Task: estimate the r2SCAN result for HfPd5Au6 [Immm].
Answer: mean Bader basin volume V_Bader of Hf 12.1 Å^3, mean Bader basin volume V_Bader of Pd 15.6 Å^3 and mean Bader basin volume V_Bader of Au 17.9 Å^3

Task: estimate the r2SCAN result for AgZn3 [#187].
Answer: mean Bader basin volume V_Bader of Ag 16.8 Å^3 and mean Bader basin volume V_Bader of Zn 14.4 Å^3

Q: What does r2SCAN give for Y5Sn11 [#71]?
A: The mean Bader basin volume V_Bader of Y is 17.2 Å^3 and the mean Bader basin volume V_Bader of Sn is 30.2 Å^3.

Task: estimate the r2SCAN result for Fe3Pd6Al [#11].
Answer: mean Bader basin volume V_Bader of Fe 11.1 Å^3, mean Bader basin volume V_Bader of Pd 16.9 Å^3 and mean Bader basin volume V_Bader of Al 6.7 Å^3